Calculated properties

[PBEsol] HfO2: monoclinic HfO2 with 2 N and 1 O added, structure f4d09e: energy relative to the initial configuration = -3.23 eV
[PBEsol] GaN: GaN with 2 C added and 1 N removed, structure 397de9: energy relative to the initial configuration = -0.56 eV
[r2SCAN] Si: silicon with 1 N and 2 S added, and 4 Si removed, in charge state +1, structure f0fcea: energy relative to the initial configuration = -0.68 eV
[PBEsol] BN: monolayer hexagonal BN with 2 B removed, structure 0c0a55: energy relative to the initial configuration = -1.85 eV